First-principles data

Within PBEsol, CdZnIn4O8 [R3m] (-0.8% biaxial strain in the (0001) plane) is found to have a lowest zone-centre optic mode frequency (negative when imaginary) of 79.42 1/cm. CaThF6 [Fm-3m] was studied in PBEsol, where its CBM effective mass equals 0.66 m0. Within r²SCAN, RhSn2 [I4/mcm] is found to have a mean density of states in a window of roughly ±0.2 eV centred on E_F of 0.380 states/eV per atom. Within WC, hexagonal La2PdCuGe2 [P-6m2] (uniaxial [1-100] strain of +2.4%) is found to have a mean density of states in a window of roughly ±0.2 eV centred on E_F of 0.654 states/eV per atom. hexagonal Ni2GaSb [P-6m2] was studied in TM, where its formation energy equals -0.30 eV atom⁻¹. Within HSE06, wolframite-type NiMoO4 (under biaxial strain of +1% in the (010) plane) (remark: not the ground state) is found to have a first-shell Ni bond distance (max.) of 2.107 Å and an ε_⊥ (normal to the (010) plane) of -0.938 %. AuCu3 [Pmm2] was studied in PBEsol, where its EPC constant λ equals 0.190 and its average distance an electron travels between collisions at room temperature equals 25.64 nm. Measurements on AuCu3 (ordered, Pm-3m) find an electron–phonon coupling constant of 0.13 (4.2 K, ordered (annealed) alloy, point-contact lambda derived from spectra, point-contact spectroscopy). Within PET-OMat-S (machine-learned potential), tetragonal AuAlS2 [I4/mcm] is found to have a formation energy of -0.55 eV atom⁻¹. Within r²SCAN, Rh5Zn [P4/mmm] (+2.4% biaxial strain in the (001) plane) (remark: without LO-TO splitting) is found to have a highest optical phonon frequency at Γ of 232 1/cm. Within PBEsol, Ni4SiGe [Imma] is found to have a D_calc of 8.024 g/cm^3, an average nearest-neighbor distance of 2.264 Å, a unit-cell edge length a of 4.854 Å, a unit-cell parameter b of 4.861 Å, a lattice constant c of 11.77 Å and a d_avg (Ni site to first-shell neighbours) of 2.463 Å. Within r2SCAN+D3(BJ)-ATM, rhombohedral CsReCl6 [R-3] is found to have a computed band-gap energy of 0.00 eV. RbTl2NbSe4 [I-42m] was studied in r²SCAN, where its static dielectric constant κ equals 15.0.